Computed values

| Crystal | Symmetry | Case | Functional | Ionization potential [eV] |
|---|---|---|---|---|
| ordered Sc0.5Al0.5N | P3m1, #156 | (11-20) slab, film 5.0 angstroms in thickness | GGA-PBE | 4.26 |